Computed values

Within GGA-PBEsol, CoNi2Zn (space group No. 123) is found to have a V/N of 11 A^3/atom.
Within HSE, Ag2Au6GeSb (space group C2) is found to have an E_f of 0.0 eV atom⁻¹.